Computed values

Q: What does DFT-r2SCAN give for Y$_{2}$PdCu$_{3}$Ga$_{4}$ (#115)?
A: The minimum copper–gallium bond distance d$_{min}$ is 2.37 Å, the minimum palladium–gallium bond distance d$_{min}$ is 2.47 Å and the minimum yttrium–copper bond distance d$_{min}$ is 3.12 Å.

Q: What does DFT-r2SCAN give for Sr$_{2}$NiPt$_{4}$Ga$_{3}$ (#115)?
A: The minimum platinum–gallium bond distance d$_{min}$ is 2.51 Å, the minimum nickel–platinum bond distance d$_{min}$ is 2.54 Å and the minimum strontium–platinum bond distance d$_{min}$ is 3.20 Å.

Task: estimate the DFT-r2SCAN result for La$_{2}$Rh$_{2}$Ir$_{3}$B$_{4}$ (#69).
Answer: minimum rhodium–boron bond distance d$_{min}$ 2.14 Å, minimum iridium–boron bond distance d$_{min}$ 2.19 Å and minimum lanthanum–boron bond distance d$_{min}$ 3.06 Å

Task: estimate the DFT-r2SCAN result for MgHf$_{2}$Co$_{3}$ (#123).
Answer: minimum hafnium–cobalt bond distance d$_{min}$ 2.64 Å and minimum magnesium–cobalt bond distance d$_{min}$ 2.75 Å